{"formula": "hexagonal Sc4InN2S", "sg": "P-6m2", "xc": "DFT (r2SCAN)", "remark": "metallic, and in good metals electrons carry most of the heat", "B/G ratio": 1.42, "speed of longitudinal sound waves [km/s]": 7.17, "transverse elastic wave velocity v_t [km/s]": 4.32, "Debye sound velocity v_D [km/s]": 4.78, "Debye temperature [K]": 567, "κ_min [W/(m·K)]": 1.4}
{"formula": "orthorhombic Zr2TiNiIr2Al3", "sg": "Amm2", "xc": "DFT (r2SCAN)", "remark": "metallic, and in good metals electrons carry most of the heat", "B/G ratio": 2.27, "speed of longitudinal sound waves [km/s]": 5.59, "transverse elastic wave velocity v_t [km/s]": 2.95, "Debye sound velocity v_D [km/s]": 3.30, "Debye temperature [K]": 388, "κ_min [W/(m·K)]": 1.0}
{"formula": "SrHf4S8", "sg": "R-3m", "xc": "DFT (r2SCAN)", "remark": "metallic, and in good metals electrons carry most of the heat", "B/G ratio": 1.47, "speed of longitudinal sound waves [km/s]": 3.95, "transverse elastic wave velocity v_t [km/s]": 2.36, "Debye sound velocity v_D [km/s]": 2.61, "Debye temperature [K]": 266, "κ_min [W/(m·K)]": 0.57}
{"formula": "tetragonal Mg-Fe-Rh-Zn compound MgFeRh4Zn2", "sg": "P4/mmm", "xc": "DFT (r2SCAN)", "remark": "metallic, and in good metals electrons carry most of the heat", "B/G ratio": 2.16, "speed of longitudinal sound waves [km/s]": 5.52, "transverse elastic wave velocity v_t [km/s]": 2.96, "Debye sound velocity v_D [km/s]": 3.30, "Debye temperature [K]": 412, "κ_min [W/(m·K)]": 1.1}